Task: estimate the optB88-vdW//r²SCAN+rVV10 result for the reaction Ti(NMe2)4 → C8H23N4Ti* + H* (by C-H scission; Ti(NMe2)4 = tetrakis(dimethylamido)titanium) at a full inhibitor layer of butanethiol (bound by BuSH → C4H9S* + ½ H2; 5.7 per nm²), less one molecule per cell, on bare ruthenium(0001) (cell footprint 1.57 nm²) (remark: not checked against measurements; an unconfirmed saddle).
Answer: saddle-point energy relative to the isolated reactants 1.38 eV, activation barrier from the adsorbed state 2.24 eV and ETS(inhibited) − ETS(uninhibited), each at its best site 3.91 eV

Task: estimate the HSE06-D3(BJ)//r²SCAN+rVV10 result for the reaction C-H* + RuO4 → C-(RuO4·H)* at a full inhibitor layer of bis(dimethylamino)dimethylsilane (bound by SiMe2(NMe2)2 + H* → SiC4H12N* + C2H7N; 0.7 per nm²) on SiOCH, modeled as methylated amorphous SiO₂ with 2.8 Si-CH₃ and 1.4 OH per nm² (cell footprint 1.45 nm²) (remark: not checked against measurements; one patch of a glass that a learned potential made; the slab may have a lower form).
Answer: saddle-point energy relative to the isolated reactants 0.74 eV, activation barrier from the adsorbed state 1.22 eV, ETS(inhibited) − ETS(uninhibited), each at its best site 0.14 eV and E(adsorbed products) − E(separated reactants) -1.69 eV

Q: What does optB88-vdW//r²SCAN+rVV10 give for the reaction [C11H19O2]* + MoO2Cl2 → Cl* + [C11H19O2]MoO2Cl* at a full inhibitor layer of 2,2,6,6-tetramethyl-3,5-heptanedione (enol) (bound by Hthd + OH* → C11H19O2* + H2O; 1.8 per nm²), less one molecule per cell, on amorphous Al₂O₃ surface with an OH density of 7.2 nm⁻² (cell footprint 1.11 nm²) (remark: not checked against measurements; one patch of a glass that a learned potential made; the slab has a lower form)?
A: The saddle-point energy relative to the isolated reactants is -0.34 eV and the activation barrier from the adsorbed state is 1.37 eV.

Task: estimate the ωB97M-V//r²SCAN+rVV10 result for the reaction [C4H4N]* + HfCl4 → Cl* + [C4H4N]HfCl3 at a full inhibitor layer of pyrrole (bound by pyrrole + OH* → C4H4N* + H2O; 3.3 per nm²), less one molecule per cell, on amorphous HfO₂ surface with an OH density of 6.7 nm⁻² (cell footprint 1.19 nm²) (remark: not checked against measurements; from a constrained structure, not a true saddle; one patch of a glass that a learned potential made; the products lie above the transition state).
Answer: saddle-point energy relative to the isolated reactants -1.13 eV

Task: estimate the ωB97M-V//r²SCAN+rVV10 result for the reaction N-H* + HfCl4 → N-HfCl3* + HCl at a full inhibitor layer of 1,2-ethanedithiol (bound by ethanedithiol + NH2* → C2H5S2* + NH3; 3.4 per nm²), less one molecule per cell, on a-Si₃N₄ with 4.3 NH₂/nm² and 4.3 NH/nm² (cell footprint 1.16 nm²) (remark: not checked against measurements; a lower path may exist; an unconfirmed saddle; its edge-sharing tetrahedra may be unusually reactive; one patch of a glass that a learned potential made; the reference layer relaxed to a lower form; the slab has a lower form).
Answer: saddle-point energy relative to the isolated reactants 0.31 eV, activation barrier from the adsorbed state 1.80 eV and ETS(inhibited) − ETS(uninhibited), each at its best site 1.64 eV

Task: estimate the optB88-vdW//r²SCAN+rVV10 result for the reaction HfCp(NMe2)3 → Hf(C5H5)(NMe2)2* + NMe2* (HfCp(NMe2)3 = (cyclopentadienyl)tris(dimethylamido)hafnium) at a full inhibitor layer of acetic acid (bound by AcOH → C2H3O2* + ½ H2; 7.4 per nm²), less one molecule per cell, on bare W(110) (1.48 nm² cell) (remark: not checked against measurements; from a constrained structure, not a true saddle; the inhibitors move aside, over an unknown barrier).
Answer: saddle-point energy relative to the isolated reactants 4.65 eV, activation barrier from the adsorbed state 5.31 eV and ETS(inhibited) − ETS(uninhibited), each at its best site 6.88 eV

Q: What does PBE0-D3(BJ) on r²SCAN+rVV10 geometries give for the reaction Si-H + NH3 → Si-NH2 + H2 of one molecule with one Si-H bond in hydrogenated amorphous SiCN with 21 atomic percent hydrogen (simulated as Si₄₆N₃₂C₂₆H₂₈) (averaged over 3 representative bonds) (remark: barely checked against measurements; the glass is a bond-switching model; this glass's gap and easiest reactions may be those of defects; probably about 0.2 eV too low, to judge by coupled cluster on molecules; at some sites a higher saddle may lie on the way)?
A: The ΔE‡ (relative to the separated gas molecule and glass) is 1.85 eV and the transition-state energy above the molecule's lowest state beside the bond is 1.90 eV.

Q: What does r²SCAN+rVV10 give for the reaction Hf(MeCp)2Me(OMe) → Hf(MeCp)2(OMe)* + Me* (Hf(MeCp)2Me(OMe) = methoxo(methyl)bis(methylcyclopentadienyl)hafnium) at a full inhibitor layer of butanethiol (bound by BuSH → C4H9S* + ½ H2; 6.1 per nm²), less one molecule per cell, on bare copper(111) (cell footprint 1.48 nm²) (remark: not checked against measurements; a lower path may exist; a surface atom is drawn up, over an unknown barrier; an unconfirmed saddle)?
A: The saddle-point energy relative to the isolated reactants is 2.61 eV, the activation barrier from the adsorbed state is 3.27 eV and the ETS(inhibited) − ETS(uninhibited), each at its best site is 3.24 eV.